According to DFT (r2SCAN), a two-dimensional (2D) nanosheet of SeTeW (double layer, interlayer rotation 180°, Te at the Se top site) has a computed smallest direct gap of 0.955 eV. At the PET-OMAD-S+D3(BJ) (machine-learned potential) level, a two-dimensional (2D) nanosheet of SeTe2Y2 (2L, parallel, top-layer Te over bottom-layer Y) shows a binding energy of the two layers of 0.580 J/m². According to TPSS, monoclinic ordered Cd0.25Mg0.75Se [Cm] has a formation energy of -1.16 eV/atom. According to PBE+D3(BJ), a two-dimensional (2D) nanosheet of CuI (bilayer, 180° twist, I on top of I) has a computed band gap of 1.87 eV. When GeO2 (phase not stated) is measured, the density is 4.28 g/cm³. According to DFT (LDA), ideal beta-cristobalite GeO2 [Fd-3m] has a density of 2.826 g/cm³, a mean distance to the nearest neighbour of 1.709 Å, a lattice constant a of 7.893 Å and a mean distance from Ge to its 4 nearest neighbours of 1.709 Å. According to DFT (PBE), Pd2Fe2CoPtNi2 [Pmmm] (1 + 1 superlattice) has a density of 11.10 g/cm³, a mean distance to the nearest neighbour of 2.591 Å, a lattice constant a of 3.645 Å, a lattice constant b of 3.741 Å, a lattice constant c of 7.637 Å and a mean distance from Pt to its 12 nearest neighbours of 2.678 Å. At the DFT (PBE) level, tetragonal CsNaS [P4/nmm] shows a mean electronic relative permittivity of 3.849, a long-wavelength refractive index (mean over directions) of 1.962 and a birefringence (extraordinary less ordinary index) of -0.003. According to r2SCAN+D3(BJ), a two-dimensional (2D) nanosheet of Bi2S3 (bilayer, 180° twist, S on top of S) has an electron affinity of 5.21 eV. At the DFT (PBE) level, orthorhombic Hf2O8SnZr [Cmmm] (periodic 1/1 multilayer) shows a formation energy of -3.02 eV/atom. At the DFT (LDA) level, hexagonal Au2PdPt [P-6m2] (periodic 4/4 multilayer) shows a density of 18.51 g/cm³, a mean distance to the nearest neighbour of 2.775 Å, a lattice constant a of 2.775 Å, a lattice constant c of 37.42 Å, a mean distance from Pt to its 12 nearest neighbours of 2.818 Å and a mean distance from Pd to its 12 nearest neighbours of 2.793 Å. According to DFT (PBEsol), orthorhombic AuPt [Cmme] (periodic 2/2 multilayer) has a volume of 16.1 Å³/atom. At the hybrid DFT (HSE06) level, a sheet of BiSbSTe2 (two layers, parallel, Te over S) shows a computed band gap of 0.72 eV. According to PBE+D3(BJ), monoclinic Ag2InSn [P2/m] (periodic 1/1 multilayer) has a density of states within about 0.4 eV of the Fermi level of 0.340 states/eV per atom. According to PBE+D3(BJ), a two-dimensional (2D) nanosheet of CdI2 (2L, θ = 180°, I aligned over a deeper I atom) has an electron affinity of 3.92 eV. At the PBE+D3(BJ) level, a two-dimensional (2D) nanosheet of InS (180°-twisted bilayer with S in the hollow position) shows a computed band gap of 1.36 eV. At the DFT (PBEsol) level, orthorhombic InSSeTa [Pmc2_1] (periodic 2/2 multilayer) shows a formation energy of -0.80 eV/atom.